First-principles data

formula; space group; case; theory; remark; result
a-InGaZnO₄ model prepared by cooling at 3 K/ps; -; "O atom (bonded to 4 Zn; 2.60 Å from the defect) at interstitial H (charge +1; as a hydroxyl; nearest metals Zn at 2.3 Å, Ga at 2.4 Å, Zn at 2.4 Å, In at 2.6 Å and Zn at 2.7 Å)"; r²SCAN; "such values missed their lab check; a learned potential made the glass; the sign means little, as η is near 1"; "C_Q(¹⁷O) -1.53 MHz; electric field gradient asymmetry parameter 0.97"
O₂/Ru(10-15); -; -; RPBE//rev-vdW-DF2; "the same calculation in rev-vdW-DF2 missed its lab check on binding energies; some starts fell apart, so it may be short-lived"; "harmonic ΔG_ads at 200 °C, 10 Pa -1.05 eV; harmonic ΔG_ads at 300 °C, 10 Pa -0.81 eV; harmonic ΔG_ads at 400 °C, 10 Pa -0.57 eV"
HF-adsorbed a-HfO₂ (5.0 HF/nm², initially bare surface); -; 1.20 nm² cell; r²SCAN+rVV10; "a rebuilt layer, which a real surface needn't reach; one patch of a glass that a learned potential made"; shift of the vacuum level from the unmodified surface, relative to the potential deep in the slab -0.04 eV
sphalerite-type Al₀.₆₇Sc₀.₃₃N with Ge occupying 6.25% of the cation sublattice and compensating vacancies occupying 2.08% of it; -; stress-free, one quasi-random Al28Sc16Ge3N48 cell; r²SCAN+rVV10; not checked against measurements; ΔE vs. wurtzite (B4) 101.8 meV per formula unit
GeSi3; P-4m2; interstitial Mg, an ordered alloy; r²SCAN with HSE06 band edges; "a lower state may be missing; a further charge may be stable; this method missed its lab check"; "most positive stable charge 2 e; lowest charge state that is stable 0.00 e"
vapor-phase conversion of TaI₅ and BH₃ into TaHI₄ and BH₂I by exchange of ligands; -; -; ωB97X-D3(BJ); -; "Ta-H distance (new bond, first product) 1.72 angstrom; Mayer's bond order for the new tantalum-hydrogen bond in the first-listed product 0.93; net atomic charge of Ta in the first product by Hirshfeld partitioning 0.34 e; B–I internuclear separation for the new bond in the second-listed product 2.10 angstrom; Mayer bond index for the B-I bond formed in the second product 1.36; charge on the boron centre in the second product by Hirshfeld partitioning 0.12 e"
Ge in place of one Si atom 4.6 Å below the Si/Ti-terminated C54-TiSi2(131) surface; -; axes a < b < c; BEEF-vdW on rescaled rev-vdW-DF2 geometries; the same calculation in rev-vdW-DF2 missed its lab check on pure metals; substitution energy of Ge for Si relative to bulk Ge and bulk Si 0.38 eV
near-interface hydrogen interstitial in HfO₂/SiO₂/strained Si₀.₅Ge₀.₅(001) (lattice-matched in plane to Si); -; 6.7 Å into the Si0.5Ge0.5 from interface 1, the upper (001) face of Si0.5Ge0.5 against SiO2, bonded to 1 Ge + 1 Si at charge +1, bonded to 1 Si at charge -1; TASK; "one site in one model; includes a wider rearrangement of the stack; its depth differs with its charge; the same calculation in HSE06 missed its lab check"; +1/-1 CTL relative to the Si₀.₅Ge₀.₅ VBM 0.17 eV
gas-phase reaction ZrF4(C2H4) → ZrF4 + C2H4; -; -; a collision-limit estimate on ωB97M(2)//PBE0-D3(BJ); not checked against measurements; log10 k∞ (s⁻¹), upper bound, 200 °C 12.8
gas-phase reaction NH3 + SiH(OSiH3)3 → H2 + Si(NH2)(OSiH3)3; -; "second reactant: a molecular model of a hydride; surface modeled: silica"; CCSD(T)//ωB97X-D3(BJ); not checked against measurements; H(products) − H(reactants) at 298 K -62.8 kJ/mol
gas-phase reaction Rh(allyl)(C2H4)2 → Rh(allyl)(C2H4) + C2H4; -; -; r²SCAN-D4//PBE0-D3(BJ); not checked against measurements; bond dissociation enthalpy at 298 K 135.5 kJ/mol
bare tungsten(110); -; "reaction HfCl4 → HfCl3* + Cl* at a full inhibitor layer of 1,2-ethanedithiol (bound by ethanedithiol → C2H4* + 2 S* + H2; 2.0 per nm²), less one molecule per cell,, 1.48 nm² cell"; optB88-vdW//r²SCAN+rVV10; "not checked against measurements; the inhibitors move aside, over an unknown barrier"; ΔE_rxn (separated reactants → adsorbed products) -1.72 eV
Y,Ga-codoped polar orthorhombic (Pca2_1) Hf₀.₅Zr₀.₅O₂ with Y on 3.12% and Ga on 3.12% of the cation sites and compensating vacancies on 1.56% of the O sites; -; stress-free, one quasi-random Hf15Zr15YGaO63 cell, uniform polarization reversal through the tetragonal structure; r²SCAN; "the same calculation in r2SCAN+rVV10 missed its lab check; real films switch at far lower fields"; "ideal coercive field from the steepest point of the switching energy profile, forward 10.6 MV/cm; intrinsic coercive field from the maximum slope of the switching path, backward 5.6 MV/cm"
CoSi₂(111) without adsorbates, its outer trilayer consisting of one Co plane between two Si planes; -; "Cl atom (bonded to Zr; one of 2 alike) of intact adsorbed ZrCl4, coverage 0.91 per nm²"; PBEsol ΔSCF on r²SCAN+rVV10 geometries; "not checked against measurements; at best metastable, as a reacted form is lower"; Cl 2p3/2 XPS chemical shift referenced to Cl bonded to Zr in the free ZrCl₄ molecule after addition of the adsorbate-free surface's work function -2.64 eV
LiNbO₃; R3c; LiNbO3-type structure, in shear on (0001) along [-1100], other stresses relaxed; RPBE; "the same calculation in r2SCAN missed its lab check; the structure may change to another form before the highest stress"; ideal shear strength (first maximum of the true stress) 5.07 GPa
MgO:Be (rock salt, 1 Be_Mg in 16 f.u.); -; (001) film clamped to the lattice of VN, space group Cm, pseudocubic axes a ≤ b; r²SCAN+rVV10; not checked against measurements; "cell parameter a 4.095 angstrom; b lattice parameter 4.095 angstrom; c-axis lattice constant 4.225 angstrom; V_cell/Z 17.71 Å^3; maximum absolute deviation of the lattice angles α, β, γ from 90° 0.2 °"